{"compound": "InGa3Al2N6", "space_group": "C222", "system": "-3% biaxial strain in the (001) plane", "method": "Hartree-Fock", "calculated electronic band gap [eV]": 10.62}
{"compound": "Zn2Rh3Ba", "space_group": "P6/mmm, No. 191", "system": "-3.6% biaxial strain in the (0001) plane", "method": "PBEsol", "calculated electronic band gap [eV]": 0.00}
{"compound": "PbCu2Te3", "space_group": "Imm2, No. 44", "method": "HSE06", "calculated electronic band gap [eV]": 0.00}
{"compound": "TaRb3Te4", "space_group": "I-43m, No. 217", "system": "+2.4% biaxial strain in the (001) plane", "method": "HSE06", "calculated electronic band gap [eV]": 2.10}
{"compound": "MnCu2SiSSe3", "space_group": "Cm, No. 8", "method": "TASK", "calculated electronic band gap [eV]": 1.68}
{"compound": "Pt5SSe8Te", "space_group": "P3m1, No. 156", "system": "+1% biaxial strain in the (0001) plane", "method": "HSE06+D3(BJ)", "calculated electronic band gap [eV]": 0.00}
{"compound": "pyrochlore Ta2Pb2O7", "space_group": "Fd-3m, No. 227", "method": "HSE06", "calculated electronic band gap [eV]": 2.54}
{"compound": "Hg3Cd3Se5Te", "space_group": "C2/m, No. 12", "method": "PBEsol", "calculated electronic band gap [eV]": 0.00}
{"compound": "SrGaSiH", "space_group": "P3m1", "system": "+2.4% biaxial strain in the (10-10) plane", "method": "PBE0", "calculated electronic band gap [eV]": 1.53}
{"compound": "ZnCoBa2O2S2", "space_group": "P3m1, No. 156", "method": "WC", "calculated electronic band gap [eV]": 0.33}
{"compound": "SnCuU", "space_group": "P63/mmc, No. 194", "system": "+3% biaxial strain in the (0001) plane", "method": "r2SCAN", "calculated electronic band gap [eV]": 0.00, "measured": "unstrained SnCuU (CaIn2 type, P63/mmc): band gap = 0 eV (a metal, no gap)"}
{"compound": "ordered Ta2In0.5Ga0.5", "space_group": "C2/m, No. 12", "method": "PBEsol", "calculated electronic band gap [eV]": 0.00}
{"compound": "ordered Ta0.75Nb0.25Ru", "space_group": "I4/mmm, No. 139", "system": "+1.6% uniaxial strain along [110]", "method": "LDA", "calculated electronic band gap [eV]": 0.00}
{"compound": "ZrS5", "space_group": "Cmcm, No. 63", "method": "MS2", "calculated electronic band gap [eV]": 0.00}
{"compound": "CBr4N2S3", "space_group": "Pna21, No. 33", "system": "at 1 GPa", "method": "HSE06+D3(BJ)", "calculated electronic band gap [eV]": 2.21}
{"compound": "HgAg2Sc3", "space_group": "P4/mmm, No. 123", "method": "r2SCAN", "calculated electronic band gap [eV]": 0.00}